Calculated properties

O vacancy with 2 H atoms added near the interface between SiO2 and GaN(1-100), 0.7 Å into the amorphous SiO2 from interface 1 by r2SCAN meta-GGA (remark: one site in one model; one charge is only metastable; the passivant doesn't stay bonded at the defect; includes a wider rearrangement of the stack; the same calculation in HSE06 missed its lab check) => energy of the +4/+2 transition level relative to the valence-band edge of GaN -0.54 eV, energy of the +3/+2 transition level relative to the valence-band edge of GaN -1.88 eV
bilayer of α-In2Se3-type Ga2Te3 (fourfold side up) on α-In2Se3-type Ga2Te3 (fourfold side down) sliding from AbBcA BcAaB to AbBcA CaBbC stacking, sites lettered from the bottom, anions in capitals by optB86b-vdW (remark: not checked against measurements; a layer's own planes slip at some shifts, so it may keep its form only by symmetry) => lattice constant set equal to that of the freestanding monolayer 4.109 Å
tetragonal ordered Ga0.5Al0.5Sb [P-4m2], Nb_Al center, an ordered alloy by DD-RSH-CAM => Nb–Sb nearest-neighbour bond length for charge 0 2.73 Å, Nb displacement from the ideal lattice site, charge state 0 0.04 Å
β-Ga2O3 [C2/m], Se on O's site, on the O site with 4 Ga neighbours at a mean 2.01 Å, net spin 1 μB at charge +5 and 0 μB at charge +4 by r2SCAN meta-GGA (remark: it has rearranged away from the named sites; one charge is never the lowest (negative U); an unsure charge correction; one charge would lose its carrier to a band; from an extrapolated curve; such values missed their lab check) => Franck–Condon shift d_FC in charge state +5, from the geometry of charge state +4 1.05 eV, Huang–Rhys factor on the q = +5 potential energy surface, starting from the q = +4 structure 31
C on N's site with added H near the interface of pseudomorphic Al0.25Ga0.75N on GaN(0001), 4.2 Å into the GaN from interface 1, the Ga face, (0001), of GaN against Al0.25Ga0.75N by HSE06 hybrid DFT (remark: one site in one model; the passivant doesn't stay bonded at the defect; not checked against measurements) => dissociation energy for release of a free H atom, defect charge q = +1 in both initial and final states 2.83 eV
clean Ir(111), ordered monolayer of the alcohol C4H10O (R-OH → RO* + ½ H2, R = butyl), 5.24 molecules per nm², 1 per cell by rev-vdW-DF2 (remark: this kind of calculation missed its lab check; such changes were mostly too negative) => ΔΦ -1.33 eV
clean Nb(110), ordered monolayer of the carboxylic acid C5H10O2 (R-COOH → RCOO* + ½ H2, R = butyl), 3.72 molecules per nm², 2 per cell by rev-vdW-DF2 (remark: a carboxylate has bent over, and binds through its carbon too) => number of gauche defects in the tails 0 per cell, average number of bonds formed with the substrate 8 per molecule, mean O_ads–Nb_surf bond length 2.22 Å, mean C_ads–Nb_surf bond length 2.50 Å
amorphous oxide with a metal composition of In:Ga:Zn = 1:4:1, O atom (bonded to 3 Ga; 3.75 Å from the defect) at an O vacancy (charge +2; the missing O was bonded to 3 Ga; nearest metals Ga at 2.4 Å, Ga at 2.7 Å, Ga at 2.9 Å, Ga at 3.3 Å and Ga at 3.5 Å) by HSE06 on r²SCAN geometries (remark: such values missed their lab check; a learned potential made the glass) => ¹⁷O quadrupolar coupling constant C_Q 6.28 MHz
CHCHCCHCHCHO adsorbed on Rh(100) by rev-vdW-DF2 => Bader net charge Q_ads -0.89 e, ΔΦ_ads at an area of 1.16 nm² per adsorbate -0.67 eV, harmonic ν_max of the adsorbate 2998 cm^-1
α-quartz silica, S_O–Al_Si center, charge +2, spin 1/2, about C1 symmetry, nucleus: O with 1 Si at 1.61 Å and 1 Al at 1.68 Å, 2.82 Å from the atom with the most spin by PBEsol on HSE06 geometries => isotropic hyperfine interaction with the oxygen-17 nucleus -12.1 MHz, anisotropic part b of the ¹⁷O hyperfine interaction (A∥ = a_iso + 2b) -6.78 MHz, ¹⁷O C_Q -3.80 MHz, integrated spin magnetization in the atom's Voronoi volume 0.046 electrons
crystalline InP (F-43m) containing 6.25 Ge_In impurities per hundred In sites (1.2×10²¹ cm⁻³), periodic array of neutral dopants, at the undoped r2SCAN+rVV10 lattice, no spin-orbit coupling by HSE06 on r²SCAN geometries (remark: not checked against measurements; unreliable, as the coarse k-mesh may polarize the carriers falsely; its carriers are neither clearly free nor bound) => difference in valence band edge energy between spin channels (minority minus majority) 0.020 eV
ordered Hf0.5Zr0.5O2 [Pc], V_O–Si_Hf center, on the O site with 2 Hf + 1 Zr neighbours at a mean 2.11 Å, net spin 0 μB at charge 0 and 1 μB at charge -1, in a metastable form at charge -1 by HISS (remark: it has rearranged away from the named sites; this method missed its lab check) => charge-state transition level (0/-) referenced to the VBM 5.78 eV, charge-state transition level (0/-) under the CBM 0.72 eV
amorphous Si3N4 slab with 4.3 F/nm² and 4.3 NH/nm² on its surface, C atom (bonded to 3 H and Al; one of 3 alike) of intact adsorbed AlMe3, coverage 0.86 per nm² by r²SCAN ΔSCF on r²SCAN+rVV10 geometries (remark: not checked against measurements; one small patch, and a learned potential made the glass; the surface is metastable, as it has a lower form) => C 1s CLS (reference: C bonded to 3 H and Al in TMAl gas) -1.96 eV, C 1s XPS binding energy shift due to initial-state effects, relative to C attached to 3 H and Al in trimethylaluminum (TMA) vapor -1.00 eV, relaxation part of the C 1s core-level binding-energy shift relative to C with 3 H and Al neighbors in isolated gas-phase trimethylaluminum -0.96 eV
tetragonal Nb4N3 [I4/mmm], neutral V_N center, the lowest of the inequivalent N sites, removed N referred to the pure element by RPBE on rescaled r²SCAN geometries (remark: not checked against measurements) => formation enthalpy 1.76 eV
aqueous half-reaction [WOF3(OH)(H2O)] + e⁻ ⇌ [WOF3(OH)(H2O)]⁻ by r²SCAN-D4/SMD//B3LYP-D4 with no outer waters and a literature proton hydration energy (remark: the same calculation in ωB97M-V/SMD missed its lab check; the method's mean absolute error on like measurements is 0.26 V) => E° vs SHE -0.65 V
Pca2₁ HfO2 with an uncompensated oxygen-vacancy concentration of 3.12% of the O sublattice, (001) film at -2% biaxial strain, Hf32O62 cell, uniform polarization reversal through the tetragonal structure by GGA-PBEsol (remark: not checked against measurements) => switching barrier E_b 76.2 meV per formula unit, end-point energy difference of the switching path (final minus initial) at fixed dopant arrangement 0.0 meV per formula unit, P_sp (half the switching charge along c) 61.2 μC/cm²
a 4-atom Ni cluster on bare Si(100), with buckled dimers (p(2×2)), lowest form found, unreacted with the surface by r²SCAN+rVV10 (remark: this method missed its lab check; an atom lies within the surface; the lowest form lies wholly beneath the top layer; rests on an intact structure that is metastable against reacting with the surface; the flat form may be barely stable, or a saddle; the flat form isn't level) => E/atom above the bulk metal -0.01 eV, per-atom atomisation energy of the adsorbed cluster into gas-phase atoms, leaving the clean slab 4.86 eV
clean (100) facet of TiC, ordered monolayer of the thiol C6H6S (R-SH → RS* + ½ H2, R = phenyl), 3.06 molecules per nm², 2 per cell by rev-vdW-DF2 (remark: this kind of calculation missed its lab check) => ML thickness (top atom of uncoated substrate to top atom of film, leaving out H) 4.5 Å
Ge-H bond scission in GeH3-H by HF2⁻ with NH4⁺ in water, 3 further explicit waters, etchant at 1 mol/L, its parts already together, direct path with no adduct by DLPNO-CCSD(T)/CBS//B3LYP-D4 plus ωB97M-V/SMD solvation (remark: this method missed its lab check; ωB97M-V's barriers for Ge and SiGe are far above those from measured etch rates) => overall free-energy barrier ΔG‡ (25 °C, largest climb from the reactants or any earlier minimum) 144.1 kJ mol⁻¹, log10 of the per-bond transition state theory rate in s⁻¹ at 25 °C with 1 M preformed etchant complex -12.4
penetration of atomic fluorine into the silicon-terminated (112) surface of tetragonal-phase WSi2, the most weakly bound atom of an adsorbed layer of 4.8 F atoms/nm² (4 per cell), with the others left on the surface, from its most stable site on the surface to that up to 2.15 Å deep by r²SCAN+rVV10 + harmonic transition-state theory on rescaled rev-vdW-DF2 geometries and vibrations (remark: not checked against measurements; the saddle leads to a state with another adatom moved) => log₁₀ rate constant (s⁻¹) at 200 °C -44.3, log₁₀ rate constant (s⁻¹) at 300 °C -34.5, log₁₀ rate constant (s⁻¹) at 400 °C -27.6
pre-reaction adduct of AlH(CH3)2 and (CH3)3CNH2 on the gas-phase protolysis path yielding AlH((CH3)3CNH)(CH3) + CH4, singlet by ωB97M-V//ωB97X-D3(BJ) (remark: not checked against measurements) => relative enthalpy ΔH at 298 K (isolated reactants taken as zero) -116.0 kJ mol⁻¹
amorphous In-Ga mixed oxide with a molar In-to-Ga ratio of 1:1, In atom (bonded to 5 O; 3.71 Å from the defect) at an O vacancy (charge +2; the missing O was bonded to 1 In and 2 Ga; nearest metals Ga at 1.8 Å, In at 1.9 Å, Ga at 2.9 Å, Ga at 3.2 Å and In at 3.7 Å) by HSE06 on r²SCAN geometries (remark: such values missed their lab check, which had only other elements; a learned potential made the glass) => ¹¹⁵In NQCC (C_Q) 168 MHz
tetragonal zirconium trialuminide (Al3Zr) [I4/mmm], randomly distributed C interstitials, D023 structure, 5.8 per 100 lattice sites by GGA-PBEsol => r.m.s. atomic displacement √⟨u²⟩ relative to the lattice sites 0.06 Å, maximum principal strain of any cell against the equal-volume ideal crystal, uncertainty up to 2 percentage points 1.1 %, average number of Al neighbors per interstitial atom 4, average number of Zr neighbors per interstitial atom 2
hexagonal vanadium aluminum carbide (V2AlC) [P6_3/mmc], Nb diffusion by exchange with a vacancy, on Al's site, paired with a vacancy of Al by RPBE on r²SCAN geometries (remark: the same calculation in r2SCAN missed its lab check) => extrinsic diffusion activation energy (fixed vacancy concentration) 1.06 eV
WF6(g) + 3/2 SiH4(g) → W(s) + 3/2 SiF4(g) + 3 H2(g) by RPBE//rev-vdW-DF2 (remark: this method missed its lab check, putting depositions too far uphill) => electronic contribution to the reaction energy -4.46 eV, free energy change of the reaction at 200 °C, 1 bar of each gas -5.54 eV, free energy change of the reaction at 300 °C, 1 bar of each gas -5.74 eV, free energy change of the reaction at 400 °C, 1 bar of each gas -5.96 eV
gas-phase reaction Hf(OMe)3(SH) → Hf(OMe)3 + SH by a collision-limit estimate on ωB97M-V//PBE0-D3(BJ) (remark: not checked against measurements) => upper bound on log10(k∞/s⁻¹) at 200 °C -26.2, upper bound on log10(k∞/s⁻¹) at 300 °C -18.4, upper bound on log10(k∞/s⁻¹) at 400 °C -12.9
C diffusion along the Σ19 (331)[1-10] symmetric tilt grain boundary in fcc Cu by r2SCAN meta-GGA (remark: this method missed its lab check) => sum of migration energy along [1-10] and any defect formation energy 0.39 eV, sum of migration energy along [11-6] and any defect formation energy 1.54 eV, activation energy in the easiest direction minus the bulk value -0.76 eV, Q_gb,min − Q_bulk + E_seg -1.71 eV
amorphous oxide with a metal composition of In:Ga:Zn = 2:1:3, O atom (bonded to 1 In, 1 Ga and 1 Zn; 3.40 Å from the defect) at interstitial H (charge +1; as a hydroxyl; nearest metals In at 2.6 Å, Ga at 2.6 Å, In at 2.7 Å, In at 3.1 Å and In at 3.2 Å) by LAK on r²SCAN geometries (remark: such values missed their lab check; a learned potential made the glass; includes a lasting rearrangement of the glass) => ¹⁷O quadrupolar coupling constant C_Q 4.98 MHz
an O vacancy near the interface of orthorhombic Hf0.5Zr0.5O2(100) on amorphous SiO2, 1.8 Å into the orthorhombic Hf0.5Zr0.5O2 from interface 1 by r2SCAN meta-GGA (remark: one site in one model; a metastable level in HSE06; the same calculation in HSE06 missed its lab check) => trap energy above the o-Hf0.5Zr0.5O2 valence band maximum, +1/0 transition 3.32 eV, trap energy above the o-Hf0.5Zr0.5O2 valence band maximum, 0/-1 transition 4.43 eV, trap energy above the o-Hf0.5Zr0.5O2 valence band maximum, -1/-2 transition 4.23 eV
amorphous Ga-Zn mixed oxide with a molar Ga-to-Zn ratio of 2:1, Ga atom (bonded to 5 O; to 4 O without the defect; 3.39 Å from the defect) at an O vacancy (charge +2; the missing O was bonded to 2 Ga and 1 Zn; nearest metals Ga at 2.3 Å, Ga at 2.5 Å, Ga at 2.6 Å, Zn at 3.1 Å and Ga at 3.4 Å) by r2SCAN meta-GGA (remark: such values missed their lab check; a learned potential made the glass) => ⁷¹Ga quadrupolar coupling constant C_Q -20.6 MHz, EFG tensor asymmetry 0.32
YAG (Y3Al5O12) [Ia-3d], Li on Y's site, with the pure elements as reservoirs by HSE06 hybrid DFT (remark: a hybrid suits this metal reservoir poorly; not checked against measurements) => formation energy in the -2 charge state with the Fermi level at the valence band maximum 12.80 eV
Mo(110), with half a layer of O in threefold hollows (2×1), Cl atom (bonded to 3 Mo of the surface) of reacted WCl5 (split into Cl4W (on Mo and O) and Cl (on Mo)), coverage 0.89 per nm² by RPBE ΔSCF on r²SCAN+rVV10 geometries (remark: its lab check passed, but had no case like this; other products may be lower) => BE(Cl 2p3/2) relative to the Fermi edge with single-line experimental calibration 198.94 eV